{"formula": "4H-SiC:Be (P63mc, 1.56% of C sites, [Be] = 7.6×10²⁰ cm⁻³)", "case": "uncharged dopants in a regular array, each on a quasi-cubic site next to 4 silicon atoms, r2SCAN lattice as before doping, 3m symmetry at the dopant, SOC ignored", "xc": "r²SCAN", "remark": "not checked against measurements", "computed band gap E_g of the undoped host [eV]": 2.605}
{"formula": "WO(CH3)Cl3 + H → WOCl3 + CH4 reaction with all species adsorbed on W(110)", "xc": "r2SCAN+rVV10//rev-vdW-DF2", "remark": "the same calculation in rev-vdW-DF2 missed its lab check; the barrier may be far too high, as the path may not begin at the reactant's lowest pose", "barrier height from the separately adsorbed reactants [eV]": 1.41}
{"formula": "interstitial H at the coincidence interface of C54 TiSi2(001) with N-terminated TiN(111)", "case": "one solute atom per 1.38 nm², matched at 7:19 surface cells, rotated by 4.2°, TiN strained by -3.1% and -3.6%, with a the shortest axis and c the longest", "xc": "r²SCAN", "remark": "not checked against measurements; an idealized interface, with no sites tried inside the TiN; the fracture surfaces are metastable; the host has moments that may be an artifact; the conductor would break within itself first", "interstitial-solute segregation energy to the TiSi2 fracture surface from bulk TiSi2 (negative for favorable segregation) [eV]": -1.71}
{"formula": "Zn-doped AlP (F-43m, 6.25% of Al sites substituted, 1.5×10²¹ cm⁻³)", "case": "non-SOC calculation, ordered array of neutral impurities, host at its undoped r2SCAN lattice constants", "xc": "TASK on r2SCAN geometries", "remark": "not checked against measurements", "free holes per dopant": 1}
{"formula": "Si(100)-(2×1) passivated with one Cl per dimer atom (two per dimer)", "case": "etch step (*Ge)2(*SiCl)SiCl + Cl(g) → (*Ge)(*SiCl)SiCl2 + *Ge• (Cl• breaking the Si-Ge back bond, from the Si side; Ge in place of two of the site's Si neighbours), surface area of 1.18 nm² per cell", "xc": "RPBE//r2SCAN+rVV10", "remark": "not checked against measurements; its electronic state is in doubt; without the halogen atom's spin-orbit coupling", "ΔE from the separated reactants to the product [eV]": -0.90}
{"formula": "one In adatom at the A step of Au(111), the step with a square microfacet", "xc": "r2SCAN+rVV10", "remark": "this method missed its lab check on metal adatoms", "adsorption energy at the step foot, relative to the free atom (negative = bound) [eV]": -3.611}
{"formula": "Pd_Si in the outermost plane of the mixed Si/Ti-terminated C54-TiSi2(131) surface", "case": "indices refer to a cell with a < b < c", "xc": "RPBE on rescaled rev-vdW-DF2 geometries", "remark": "the same calculation in rev-vdW-DF2 missed its lab check on pure metals", "reaction energy ΔE for host + Pd(s) → Pd-substituted host + Si(s) [eV]": 0.16, "E_segr from a like site at 4.6 Å depth to this site (negative if exothermic) [eV]": -0.95}
{"formula": "gaseous Ga(SiH3)2", "case": "name: bis(silyl)gallium", "xc": "binary-encounter-Bethe (BEB) theory on Hartree-Fock orbitals with an ωB97M-V threshold", "remark": "this method missed its lab check", "maximum total electron-impact ionization cross section [Å²]": 12.6}
{"formula": "tetragonal TiAl", "sg": "P4/mmm", "case": "Cl interstitial migration, along the fastest direction [001], p(Cl2) = 1 bar, assuming a dilute solution and no compound formation", "xc": "r2SCAN+rVV10 + harmonic transition-state theory on rescaled r2SCAN geometries and vibrations", "remark": "not checked against measurements; run without spin, though r2SCAN would give the crystal moments", "log₁₀ of the permeability Φ (atoms m⁻¹ s⁻¹) at 100 °C": -31.3, "log₁₀ of the permeability Φ (atoms m⁻¹ s⁻¹) at 400 °C": -9.2, "log₁₀ of the permeability Φ (atoms m⁻¹ s⁻¹) at 800 °C": 1.1}
{"formula": "pristine Al(111)", "case": "ordered monolayer of the phosphonic acid C11H26NO3P (R-PO(OH)2 → RPO3H* + ½ H2, R = 11-aminoundecyl)", "xc": "r2SCAN+rVV10 on rev-vdW-DF2 geometries", "remark": "this kind of calculation missed its lab check", "packing density with the lowest energy per molecule among 3.63, 4.15 and 4.84 [molecules/nm²]": 4.84}
{"formula": "β-Ga2O3", "sg": "C2/m", "case": "Cl–N defect pair (Cl_O–N_O), charge +1, spin 1/2, on the O site with 3 Ga at a mean 1.91 Å and the O site with 3 Ga at a mean 1.87 Å, about C1 symmetry, nucleus: Ga with 1 N at 1.93 Å, 4 O at 1.93 to 2.12 Å and 1 Cl at 2.41 Å, 1.93 Å from the atom with the most spin", "xc": "HSE06", "remark": "the isotropic part lacks core polarization", "gallium-69 contact hyperfine constant [MHz]": -127, "axial hyperfine coupling constant b of ⁶⁹Ga (with A∥ = a + 2b) [MHz]": 1.98}
{"formula": "hydroxylated hexagonal La2O3(0001) (10.0 OH/nm²)", "case": "surface O atom (bonded to H and 2 La, and to Ta of the adsorbate; donating an H bond to O; level with the adsorbate-free surface's top heavy atom) beside the adsorbed product of the step O-H* + Ta(NtBu)(NEt2)3 → O-Ta(NtBu)(NEt2)2* + HNEt2, areal coverage of 0.83 per square nanometer", "xc": "r2SCAN ΔSCF on r2SCAN+rVV10 geometries", "remark": "its lab check passed, but had no case like this; one of several forms of this termination; the surface is metastable, as it has a lower form; the product may have lower forms; a little less sure, as it converged slowly", "O 1s core ionization energy (relative to the vacuum level of the surface with no adsorbate, calibrated using one experimental peak) [eV]": 534.54}
{"formula": "Nb–O bond cleavage in NbO(OH)2-ONbO(OH)2 (a cluster model of Nb2O5) by OH⁻ in aqueous solution", "case": "3 additional explicit water molecules, 1 M etchant, hydrolysis", "xc": "PBE0-D3(BJ)/SMD//B3LYP-D4", "remark": "this method missed its lab check; includes the metal's uptake of water; the metal may hold too few waters; forms with a further bridge, which can be much lower, were left out", "G_rel of the product complex (25 °C, reference: infinitely separated reactants) [kJ/mol]": -37.5}
{"formula": "4H-SiC", "case": "complex of substitutional As on the Si site and substitutional vanadium on the Si site, energetically preferred configuration in each charge state", "xc": "HSE06", "remark": "the pair may not be bound; not checked against measurements", "E_f(strained) − E_f(unstrained) for q = +2 at E_F = E_VBM, hydrostatic ΔV/V_0 = -1.5% [meV]": 87, "E_f(strained) − E_f(unstrained) for q = +2 at E_F = E_VBM, hydrostatic ΔV/V_0 = +1.5% [meV]": -84, "E_form(ε_biax = -2%) − E_form(ε_biax = 0), (001) plane, q = +2, E_F = E_V [meV]": 396, "E_form(ε_biax = +2%) − E_form(ε_biax = 0), (001) plane, q = +2, E_F = E_V [meV]": -80, "formation energy at -1% strain under [100] uniaxial stress relative to the unstrained crystal, charge state +2, energetically most favourable orientation, Fermi level at the valence band maximum [meV]": 181, "formation energy at +1% strain under [100] uniaxial stress relative to the unstrained crystal, charge state +2, energetically most favourable orientation, Fermi level at the valence band maximum [meV]": 18}
{"formula": "N-decorated O vacancy near the interface of amorphous La2O3 on amorphous HfO2", "case": "at a depth of 0.5 Å in amorphous HfO2 from interface 1", "xc": "r²SCAN", "remark": "one site in one model; includes a wider rearrangement of the stack; the same calculation in HSE06 missed its lab check", "defect level (+5/+4) above E_V of a-La2O3 [eV]": 0.47, "defect level (+4/+3) above E_V of a-La2O3 [eV]": 1.14, "defect level (+4/-1) above E_V of a-La2O3 [eV]": 1.05, "defect level (+3/+1) above E_V of a-La2O3 [eV]": 1.04, "defect level (+1/-1) above E_V of a-La2O3 [eV]": 1.02}
{"formula": "amorphous indium gallium oxide with an atomic In:Ga ratio of 2:1", "case": "O atom (bonded to 2 In and 1 Ga; 2.93 Å from the defect) at interstitial H (charge -1; as H on metal; nearest metals In at 1.9 Å, In at 2.3 Å, Ga at 3.0 Å, Ga at 3.1 Å and In at 3.2 Å)", "xc": "r²SCAN", "remark": "such values missed their lab check; a learned potential made the glass; usually not the lowest form at this charge", "¹⁷O C_Q [MHz]": 5.97, "EFG asymmetry parameter η": 0.24}